According to HSE06 on r2SCAN geometries, a Ga atom (bonded to 4 O; 3.78 Å from the defect) at an O vacancy holding one H (charge -1; as H on metal; the missing O was bonded to 1 In and 2 Zn; nearest metals In at 1.7 Å, Zn at 1.8 Å, Zn at 1.9 Å, Zn at 2.5 Å and Zn at 3.2 Å) in low-density amorphous structure of InGaZnO4 at 5.24 grams per cubic centimetre (remark: such values missed their lab check; a learned potential made the glass; metals trap two of the electrons, and in HSE06 such forms are almost never as stable as charge +1) has a quadrupole coupling C_Q of ⁷¹Ga of 14.6 MHz.